Computed values

crystal; symmetry; system; theory; remark; overall reaction energy per atom removed [eV]
(100) facet of HfF4; -; reaction Hf* + 4 F* + 3 Si(CH3)3(OCH3)(g) → Hf vacancy + HfF(OCH3)3(g) + 3 SiF(CH3)3(g) at a top Hf atom (originally bonded to 6 F), 1.52 nm² cell; RPBE//r²SCAN+rVV10; r2SCAN+rVV10 missed its lab check on which materials etch; 0.44
LaF3(0001); -; reaction La* + 3 F* + NH3(g) → La vacancy + LaF3(NH3)(g) at a top La atom (originally bonded to 9 F), 1.33 nm² cell; r²SCAN+rVV10; not checked against measurements; 5.35
NiCl2(10-14); -; reaction Ni* + 2 Cl* + 2 HI(g) → Ni vacancy + NiI2(g) + 2 HCl(g) at a top Ni atom (originally bonded to 5 Cl), 1.44 nm² cell; rev-vdW-DF2//r²SCAN+rVV10; r2SCAN+rVV10 missed its lab check on which materials etch; 2.20
bulk ZnO; P63mc; etch reaction ZnO(s) + 2 Hacnac(g) → Zn(acnac)2(g) + H2O(g) (acnac = 4-iminopent-2-en-2-olate); r²SCAN+rVV10; -; 0.48
F-terminated α-Al2O3(0001) (15.3 F/nm²); -; reaction Al* + 3 F* + 2 SiH4(g) → Al vacancy + AlH2F(g) + 2 SiH3F(g) at a top Al atom (originally bonded to 3 O and 3 F), 1.37 nm² cell; HSE06-D3(BJ)//r²SCAN+rVV10; r2SCAN+rVV10 missed its lab check on which materials etch; 5.72
amorphous HfF4; -; reaction Hf* + 4 F* + 3 SiBr4(g) → Hf vacancy + HfFBr3(g) + 3 SiFBr3(g) at a top Hf atom (originally bonded to 6 F), 1.39 nm² cell; RPBE//r²SCAN+rVV10; "r2SCAN+rVV10 missed its lab check on which materials etch; one site of one small amorphous model"; 0.03
ZnF2(110); -; reaction Zn* + 2 F* + SiH4(g) → Zn vacancy + ZnHF(g) + SiH3F(g) at a top Zn atom (originally bonded to 5 F), 1.65 nm² cell; ωB97M-V//r²SCAN+rVV10; r2SCAN+rVV10 missed its lab check on which materials etch; 2.93
HfO2(s); P21/c; etch reaction HfO2(s) + 4 iPrOH(g) → Hf(OiPr)4(g) + 2 H2O(g); ωB97M-V//r²SCAN+rVV10; only r2SCAN+rVV10 has a lab check's verdict; 1.87
bulk CuCl2; C2/m; etch reaction CuCl2(s) + CH3CN(g) → CuCl2(CH3CN)(g); rev-vdW-DF2//r²SCAN+rVV10; only r2SCAN+rVV10 has a lab check's verdict; 0.84
(11-20) face of alpha-AlF3; -; reaction Al* + 3 F* + 2 HCl(g) → Al vacancy + AlFCl2(g) + 2 HF(g) at a top Al atom (originally bonded to 5 F), 1.39 nm² cell; RPBE//r²SCAN+rVV10; r2SCAN+rVV10 missed its lab check on which materials etch; 2.64
fluorinated beta-Ga2O3(010), 11.6 F/nm²; -; reaction Ga* + 3 F* + 3 SiH4(g) → Ga vacancy + GaH3(g) + 3 SiH3F(g) at a top Ga atom (originally bonded to 3 F and 2 O), 1.37 nm² cell; RPBE//r²SCAN+rVV10; "r2SCAN+rVV10 missed its lab check on which materials etch; the surface is metastable, as it has a lower form"; 0.94
SnF4(s); I4/mmm; etch reaction SnF4(s) + 2 HNMe2(g) → SnF2(NMe2)2(g) + 2 HF(g); ωB97M-V//r²SCAN+rVV10; only r2SCAN+rVV10 has a lab check's verdict; 2.69
(10-14) facet of CoCl2; -; reaction Co* + 2 Cl* + TMEDA(g) → Co vacancy + CoCl2(TMEDA)(g) (TMEDA = tetramethylethylenediamine) at a top Co atom (originally bonded to 5 Cl), 1.49 nm² cell; RPBE//r²SCAN+rVV10; not checked against measurements; -0.54
pristine bixbyite In2O3(111) surface; -; reaction In* + 3 iPrOH(g) → In vacancy holding 3 H + In(OiPr)3(g) at a top In atom (originally bonded to 5 O), 1.78 nm² cell; r²SCAN+rVV10; this method missed its lab check on which materials etch; 1.34
(110) facet of MgF2; -; reaction Mg* + 2 F* + CO(g) → Mg vacancy + MgF2(CO)(g) at a top Mg atom (originally bonded to 5 F), 1.58 nm² cell; rev-vdW-DF2//r²SCAN+rVV10; not checked against measurements; 5.00
LiF(100); -; reaction Li* + F* + HNMe2(g) → Li vacancy + Li(NMe2)(g) + HF(g) at a top Li atom (originally bonded to 5 F), 1.18 nm² cell; rev-vdW-DF2//r²SCAN+rVV10; r2SCAN+rVV10 missed its lab check on which materials etch; 5.46
fluorinated anatase TiO2(101), with 10.3 F per nm²; -; reaction Ti* + 4 F* + 2 HCl(g) → Ti vacancy + TiF2Cl2(g) + 2 HF(g) at a top Ti atom (originally bonded to 4 O and 2 F), 1.16 nm² cell; r²SCAN+rVV10; this method missed its lab check on which materials etch; 4.05
(01-12) facet of InF3; -; reaction In* + 3 F* + 3 Sn(acac)2(g) → In vacancy + In(acac)3(g) + 3 SnF(acac)(g) at a top In atom (originally bonded to 6 F), 1.17 nm² cell; RPBE//r²SCAN+rVV10; r2SCAN+rVV10 missed its lab check on which materials etch; 0.99
(01-12) GaF3 at the fivefold site; -; reaction Ga* + 3 F* + Si(CH3)3(OCH3)(g) → Ga vacancy + GaF2(OCH3)(g) + SiF(CH3)3(g) at a top Ga atom (originally bonded to 5 F), 2.01 nm² cell; r²SCAN+rVV10; this method missed its lab check on which materials etch; 4.42
(010) facet of YF3; -; reaction Y* + 3 F* + 2 Hhfac(g) → Y vacancy + YF(hfac)2(g) + 2 HF(g) at a top Y atom (originally bonded to 8 F), 1.66 nm² cell; r²SCAN+rVV10; this method missed its lab check on which materials etch; 5.17
amorphous ZrF4; -; reaction Zr* + 4 F* + 2 SiCl4(g) → Zr vacancy + ZrF2Cl2(g) + 2 SiFCl3(g) at a top Zr atom (originally bonded to 6 F), 1.39 nm² cell; rev-vdW-DF2//r²SCAN+rVV10; "r2SCAN+rVV10 missed its lab check on which materials etch; one site of one small amorphous model"; 1.89
MgCl2(10-14); -; reaction Mg* + 2 Cl* + HBr(g) → Mg vacancy + MgClBr(g) + HCl(g) at a top Mg atom (originally bonded to 5 Cl), 1.56 nm² cell; HSE06-D3(BJ)//r²SCAN+rVV10; r2SCAN+rVV10 missed its lab check on which materials etch; 3.37
ScF3(100) at its sixfold site; -; reaction Sc* + 3 F* + 2 SiCl4(g) → Sc vacancy + ScFCl2(g) + 2 SiFCl3(g) at a top Sc atom (originally bonded to 6 F), 1.62 nm² cell; RPBE//r²SCAN+rVV10; "r2SCAN+rVV10 missed its lab check on which materials etch; includes a rearrangement of the surface; the vacancy's form may be peculiar to r2SCAN+rVV10"; 3.58
bare hexagonal La2O3(0001); -; reaction La* + 3 CH3OH(g) → La vacancy holding 3 H + La(OCH3)3(g) at a top La atom (originally bonded to 6 O), 1.20 nm² cell; HSE06-D3(BJ)//r²SCAN+rVV10; r2SCAN+rVV10 missed its lab check on which materials etch; 0.94
HfO2(s); P21/c; etch reaction HfO2(s) + 4 CF3COOH(g) → Hf(CF3COO)4(g) + 2 H2O(g); rev-vdW-DF2//r²SCAN+rVV10; only r2SCAN+rVV10 has a lab check's verdict; 0.65